First-principles data

formula	symmetry	theory	result
Ni2O(PO4)	I4_1/amd, tetragonal	r2SCAN+U	d ln M/d ln V 0.44; hydrostatic bulk modulus 165 GPa
Y6Ru5In intermetallic	Cmmm, orthorhombic	r2SCAN	formation energy per atom -0.36 eV atom⁻¹
Y2Sc2Ge2O	I4/mmm, tetragonal	r2SCAN	net spin moment 0.23 μB/atom
cesium silver cerium bromide CsAg2CeBr6	R3, rhombohedral	r2SCAN+U	m*_DOS (electrons) 30 m₀; NC (300 K) 4.2e+21 per cm³; energy of the next same-spin conduction band above the lowest conduction band 0.00 eV; separation between Ec↑ and Ec↓ 0.41 eV; hole eff. mass 2.3 m₀; valence band DOS mass 5.4 m₀
LaRu2SbN	Cmcm, orthorhombic	r2SCAN	bare intraband plasma frequency ħω_p 3.07 eV; unscreened plasma energy (minimum over polarisation directions) 2.59 eV; lowest bulk plasmon energy 8.93 eV; αs (opaque sample) 49 %; luminous transmittance of a 10 nm thick film 23 %; hyperbolic spectral bandwidth Δ(ħω) 0.00 eV
La2SnI2	P-3m1	r2SCAN	r²SCAN bandgap excluding SOC 0.37 eV
strontium ruthenium antimonide SrRu2Sb2	I4/mmm, tetragonal	r2SCAN	reflectance (λ = 450 nm) 34 %; reflectance (λ = 550 nm) 49 %; reflectance (λ = 633 nm) 46 %; reflectance (λ = 650 nm) 47 %
Sc8Ag2Zn intermetallic	C2/m, monoclinic	r2SCAN	nearest-neighbour bond length d(Sc–Ag) 2.69 Å; nearest-neighbour bond length d(Sc–Zn) 2.79 Å